First-principles data

InGa2AlSb4 [P-42m, No. 111] (-1% biaxial strain in the (001) plane) was studied in DFT-PBEsol (remark: without LO-TO splitting), where its highest Γ-point phonon frequency equals 313 cm^-1.
Cu3Sn [I4/mmm, No. 139] was studied in DFT-r2SCAN (remark: without LO-TO splitting), where its highest Γ-point phonon frequency equals 204 cm^-1.
LaPdCuZn [R3m, No. 160] (-3.6% biaxial strain in the (11-20) plane, other dimensions held) was studied in DFT-PBEsol (remark: without LO-TO splitting), where its highest Γ-point phonon frequency equals 235 cm^-1.
LaYCu2Ge2 [P-3m1, No. 164] was studied in PET-MAD-S 1.6 (machine-learned potential) (remark: without LO-TO splitting), where its highest Γ-point phonon frequency equals 218 cm^-1.
Within DFT-r2SCAN, Sn3InO [Pm-3m] (-1% biaxial strain in the (001) plane) (remark: without LO-TO splitting) is found to have a highest Γ-point phonon frequency of 82 cm^-1.
Within DFT-r2SCAN, Cd3SSeTe [Cm, No. 8] (remark: without LO-TO splitting) is found to have a highest Γ-point phonon frequency of 263 cm^-1.
SO3 [P2_1/c, No. 14] was studied in r2SCAN+D3(BJ) (remark: without LO-TO splitting), where its highest Γ-point phonon frequency equals 1527 cm^-1.
Within DFT-r2SCAN, NbPt [Pmma, No. 51] (-1.6% uniaxial strain along [001]) (remark: without LO-TO splitting) is found to have a highest Γ-point phonon frequency of 218 cm^-1.
Bi3GaSe6 [R3m, No. 160] was studied in r2SCAN+D3(BJ) (remark: without LO-TO splitting), where its highest Γ-point phonon frequency equals 208 cm^-1.
WZnAl2 [I-4m2, No. 119] (+1% biaxial strain in the (001) plane) was studied in DFT-PBEsol (remark: without LO-TO splitting), where its highest Γ-point phonon frequency equals 345 cm^-1.
M'-LuTaO4 [P2/c, No. 13] (-1.2% biaxial strain in the (100) plane) was studied in DFT-PBEsol (remark: without LO-TO splitting), where its highest Γ-point phonon frequency equals 807 cm^-1.
Ru2Ni2Co [Immm, No. 71] was studied in DFT-PBEsol (remark: without LO-TO splitting), where its highest Γ-point phonon frequency equals 256 cm^-1.